At the HSE06 on r2SCAN geometries level, an O atom (bonded to 3 In; 3.40 Å from the defect) at interstitial H (charge -1; as a hydroxyl; nearest metals In at 2.5 Å, Zn at 2.5 Å, In at 2.8 Å, Ga at 2.9 Å and In at 3.0 Å) in InGaZnO4 in a low-density amorphous state at 4.75 g/cm³ (remark: such values missed their lab check; a learned potential made the glass; metals trap two of the electrons, and in HSE06 such forms are almost never as stable as charge +1) shows a ¹⁷O quadrupole coupling constant (C_Q) of 5.80 MHz.

According to r2SCAN meta-GGA, an O atom (bonded to 3 In; 2.90 Å from the defect) at an O vacancy holding two H (charge +2; as one H on metal and a hydroxyl; the missing O was bonded to 1 In, 2 Ga and 1 Zn; nearest metals Ga at 1.7 Å, Ga at 2.2 Å, In at 2.4 Å, Zn at 2.5 Å and Zn at 3.6 Å) in In-Ga-Zn oxide (amorphous, 1:2:1 metal atomic ratio) (remark: such values missed their lab check; a learned potential made the glass) has a ¹⁷O quadrupole coupling constant (C_Q) of 5.55 MHz and a quadrupolar asymmetry of 0.06.

At the HSE06 on r2SCAN geometries level, an O atom (bonded to 1 In and 2 Ga; 3.57 Å from the defect) at an O vacancy holding one H (charge +1; as H on metal; the missing O was bonded to 2 In and 2 Ga; nearest metals Ga at 1.8 Å, Ga at 2.2 Å, In at 2.3 Å, In at 2.7 Å and Ga at 3.5 Å) in amorphous indium-gallium oxide (1:2 In:Ga) (remark: such values missed their lab check; a learned potential made the glass; includes a lasting rearrangement of the glass) shows a ¹⁷O quadrupole coupling constant (C_Q) of 5.35 MHz.

At the HSE06 on r2SCAN geometries level, an O atom (bonded to 2 In and 1 Ga; to 3 In and 1 Ga without the defect; 3.40 Å from the defect) at an O vacancy holding two H (charge +2; as one H on metal and a hydroxyl; the missing O was bonded to 2 Ga and 1 Zn; nearest metals Ga at 1.8 Å, Ga at 1.9 Å, Zn at 2.1 Å, Ga at 2.5 Å and Ga at 3.7 Å) in In-Ga-Zn oxide (amorphous, 2:1:1 metal atomic ratio) (remark: such values missed their lab check; a learned potential made the glass) shows a ¹⁷O quadrupole coupling constant (C_Q) of -4.34 MHz.

At the LAK on r2SCAN geometries level, an O atom (bonded to 1 In and 2 Ga at 1.84 to 2.18 Å) (the lower in coupling of 2 such) in In-Ga-Zn oxide (amorphous, 2:3:1 metal atomic ratio) (pristine structure from quench run 2) (remark: such values missed their lab check; a learned potential made the glass) shows a ¹⁷O quadrupole coupling constant (C_Q) of 4.79 MHz.

At the HSE06 on r2SCAN geometries level, an O atom (bonded to 3 Ga; 3.93 Å from the defect) at interstitial H (charge -1; as a hydroxyl; nearest metals Ga at 2.3 Å, Zn at 2.8 Å, Ga at 3.0 Å, Ga at 3.1 Å and Ga at 3.1 Å) in amorphous gallium-zinc oxide (5:1 Ga:Zn) (remark: such values missed their lab check; a learned potential made the glass; metals trap two of the electrons, and in HSE06 such forms are almost never as stable as charge +1) shows a ¹⁷O quadrupole coupling constant (C_Q) of 5.64 MHz.

At the r2SCAN meta-GGA level, an O atom (bonded to 2 In and 1 Ga at 1.83 to 2.18 Å) in amorphous In-Ga-Zn oxide (In:Ga:Zn = 3:1:1) (defect-free, quenched sample 2) (remark: such values missed their lab check; a learned potential made the glass) shows a ¹⁷O quadrupole coupling constant (C_Q) of 3.75 MHz and a quadrupolar asymmetry of 0.56.

According to r2SCAN with semicore states, an O atom (bonded to 1 In, 1 Ga and 2 Zn at 1.93 to 2.13 Å) in In-Ga-Zn oxide (amorphous, 1:3:6 metal atomic ratio) (pristine structure from quench run 3) (remark: such values missed their lab check; a learned potential made the glass) has a ¹⁷O quadrupole coupling constant (C_Q) of 2.46 MHz.